[r2SCAN+rVV10] ScOBr (Pmmn, no. 59): E_form = -3.1 eV per atom
[r²SCAN] YMo2Si (Cmcm, no. 63): bulk modulus K = 119 GPa
[r²SCAN] Tl2Sr2O5 (Cmc2_1, no. 36), (130) surface: surface energy γ = 0.6 J/m2
[r2SCAN0] Rb6Er8O12(O2)3 (P-1): ρ = 6.51 g cm⁻³, formation energy with respect to competing phases = 92 meV/atom
[r2SCAN, quasi-harmonic to first order] zinc-blende CdS: mean linear thermal expansion coefficient at room temperature from r2SCAN = 4.0 10⁻⁶/K, average linear thermal expansion coefficient from 300 to 1000 K calculated with r2SCAN = 4.7 10⁻⁶/K, r2SCAN Grüneisen parameter γ at room temperature = 0.48, thermal pressure coefficient αK_T at room temperature calculated with r²SCAN = 0.72 MPa/K; vs measured: CdS (P63mc): Grüneisen parameter = 0.61 (298 K); CdS (hexagonal, P63mc): linear thermal expansion coefficient = 4 10⁻⁶/K (300 K)
[HSE] AgGaTeS (Pna2_1, no. 33): theoretical smallest direct gap = 1.85 eV
[r2SCAN+D4] TiNbTe4 (P2/c, no. 13): E_form = -0.7 eV per atom
[r2SCAN+U] Cs7TlNi8Cr12O48 (R3, no. 146), temperature: 300: four-phonon contribution to the total scattering rate of heat-carrying phonons at room temperature (BTE, r2SCAN+U) = 17.2 %, Λ50 (r2SCAN+U phonon BTE, 300 K) = 37.0 nm
[r2SCAN+rVV10] ThBiSb (I4/mmm, no. 139): bulk modulus K = 76 GPa
[r2SCAN, for the best-conducting or the mean polarisation] Hf4Ta3Mo4Os (R3m, no. 160), wavelength: 633, thickness: 10 (remark: above a zero of ε1 at 0.53 eV that is too damped to count): lowest plasmon energy ħω_p (highest-conductivity or averaged polarization) = 20.47 eV
[r²SCAN] RaNiO3 (P63/mmc), temperature: 300: lattice thermal conductivity along [001] at room temperature obtained by solving the BTE with r2SCAN force constants = 58.79 W m-1 K-1
[r2SCAN+rVV10, harmonic] ScMo2S4Cl3 (P312, no. 149): r2SCAN frequency of the lowest optical mode at Γ (negative values denote imaginary frequencies) = 11 cm^-1, largest vibrational wavenumber at the Brillouin-zone centre (r2SCAN, LO shift omitted) = 473 cm^-1, lowest wavenumber of the cell-doubling phonons calculated with r2SCAN (negative if imaginary) = 6 cm^-1, phonon ω_min (r2SCAN, negative if imaginary, else 0) = 0 cm^-1, ω_max (r2SCAN) = 474 cm^-1, mean phonon wavenumber at the r²SCAN level = 253 cm^-1
[optB86b-vdW] Pb2SiAs (P-3m1): E_form = 0.0 eV per atom
[r²SCAN] MnIr3Al2 (P-3m1, no. 164): bulk modulus K = 241 GPa
[r²SCAN] Ti2MoC3 (Immm, no. 71): magnetic moment = 0.0 Bohr magnetons per atom
[r²SCAN] Zr2CoNiGeSb (I2_12_12_1, no. 24), (010) surface, spin-restricted: surface energy γ = 2.0 J/m2
[HSE] GeB4O7 (Pmn2_1, no. 31): theoretical E_gap = 5.6 eV
[RPBE against the same mixture relaxed again] Al4Si3O12 (I-42d, no. 122), compare: mixture: RPBE energy relative to the mixture of competing phases = 30 meV/atom
[r²SCAN] Sr3BiF4 (P4/mmm, no. 123): magnetic moment = 0.0 Bohr magnetons per atom
[HSE] Li3Y3Te2O12 (Ia-3d, no. 230): theoretical smallest direct gap = 5.58 eV, theoretical electronic band gap Eg with SOC included = 5.58 eV, ρ = 5.30 g cm⁻³, formation energy with respect to competing phases = -35 meV/atom
[r²SCAN] Cu3AgP8 (P1): E_form = -0.1 eV per atom
[HSE06+D3] PbCdTeSe (R3m): theoretical E_gap = 0.4 eV
[HSE] Be2Nb2O7 (P-1, no. 2): E_form = -2.6 eV per atom
[r²SCAN] PtAlSi (F-43m), (110) surface: surface energy γ = 1.5 J/m2